crystal, symmetry, case, method, mean in-plane tensile surface stress [N/m]
ordered Ba₀.₅Sr₀.₅PdP, P-3m1, "(10-10)-oriented surface, a half layer of BaSr termination above PdP", DFT-r2SCAN, 0.5
AgInAl4Se8, C2, "(100) surface, ending in Se over AlSe and AgInAl2Se4", r2SCAN+rVV10, 0.5
La₆Sb₅Te, C2/m, "(131)-oriented surface, La₆Sb₅Te termination above La₆Sb₅Te", r2SCAN+rVV10, 0.9
Sc6InS3, P21/m, "(10-2) surface, ending in S over Sc", DFT-r2SCAN, 1.3
silver orthothiophosphate (Ag₃PS₄), Pmn2₁, "(110)-oriented surface, Ag termination above AgS₂", DFT-r2SCAN, -0.6
Nb5Bi, Cmmm, "(130) surface, ending in half a plane of Nb over Nb and Nb2Bi", DFT-r2SCAN, 2.6
TaRuPd₂ intermetallic, P4/mmm, "(100)-oriented surface, a half layer of RuPd termination above TaPd", DFT-r2SCAN, 2.2
GeTaS₃, Pnma, "(100)-oriented surface, Ge termination above S", r2SCAN+rVV10, 0.1
Ce2Ni5B4, C2/m, "(001) surface, ending in half a plane of Ni over Ce", DFT-r2SCAN, 1.9
TbCo4B4, P42/nmc, "(100) surface, ending in B over half a plane of Co and TbCo2B2", DFT-r2SCAN, 1.0
TaGa₂ intermetallic, Cmcm, "(001)-oriented surface, TaGa₂ termination above TaGa₂", DFT-r2SCAN, 1.7
Rb₂Li₂GeO₄, P-1, "(001)-oriented surface, Rb termination above O", DFT-r2SCAN, 0.8
Li₄UO₅ (lithium uranium oxide), I4/m, "(110)-oriented surface, Li termination above O", DFT-r2SCAN, -0.5
CuAu-I-type MnIr, -, "(100)-oriented surface, a half layer of Mn termination above Ir", DFT-r2SCAN, 1.6
ordered Sr₀.₅Ca₀.₅GaN, P4mm, "(100)-oriented surface, a half layer of CaGaN termination above SrGaN", DFT-r2SCAN, 0.3
Mg2VRh5B2, P4/mbm, "(110) surface, ending in half a plane of V over MgRh2", DFT-r2SCAN, 2.0